Calculated properties

When hcp Li (P63/mmc) (+1.2% biaxial strain in the (11-20) plane) is calculated with PBEsol (remark: without LO-TO splitting), the ω_max(Γ) is 309 cm-1.